transition-state theory on RPBE//r2SCAN+rVV10 gives the reaction O-AlMeCl* + H2O → O-AlCl(OH)* + CH4 (co-reactant's ligand exchange; following O-H* + AlMe2Cl → O-AlMeCl* + CH4; the grafted Al is bonded to one O and one OH of the surface) on hydroxylated α-cristobalite SiO2(101) with 4.9 single silanols per nm² (surface cell area 1.63 nm²) (remark: r2SCAN+rVV10 missed its lab check on barriers) a log10 of the rate constant in s⁻¹ from the adsorbed state at 400 °C of 3.8.
transition-state theory on rev-vdW-DF2//r2SCAN+rVV10 predicts that the reaction Si-H* + HfI4 → Si-HfI3* + HI (ligand exchange on a hydrogen-ended surface) on Si(100)-(2×1), with one H on each dimer atom (1.18 nm² cell) (remark: not checked against measurements) has a log10 of the rate constant in s⁻¹ from the adsorbed state at 300 °C of -0.6 and a log10 of the rate constant in s⁻¹ from the adsorbed state at 400 °C of 1.5.
transition-state theory on HSE06-D3(BJ)//r2SCAN+rVV10 predicts that the reaction Si2H6(g) → Si2H5* + H* (dissociative adsorption) at the two atoms of one dimer (bare Si and bare Si) on clean 2×1 surface of pseudomorphic Si0.5Ge0.5(001) with the Si in-plane lattice parameter (in-plane strain −2.0%) (surface cell area 2.36 nm²) (remark: r2SCAN+rVV10 missed its lab check on barriers; one random arrangement of the alloy) has a log10 of the rate constant in s⁻¹ from the adsorbed state at 1000 °C of 11.0.
transition-state theory on HSE06-D3(BJ)//r2SCAN+rVV10 gives the reaction O-H* + HfCl4 → O-HfCl3* + HCl (first ligand exchange) on β-Si3N4(0001) bearing 6.0 OH groups and 6.0 NH groups per nm² (surface cell area 1.50 nm²) (remark: r2SCAN+rVV10 missed its lab check on barriers; a lower path may exist; the products lie above the transition state) a log10 of the rate constant in s⁻¹ from the adsorbed state at 400 °C of 3.4.